DFT results

According to HSE06, a N interstitial in quartz (silicon(IV) oxide) [P3_221, trigonal] (charge 0, spin 1/2, about C1 symmetry, nucleus: O with 2 Si at 1.60 to 1.61 Å, 2.65 Å from the atom with the most spin) has a net p spin on the atom (in its PAW sphere) of 0.006 electrons.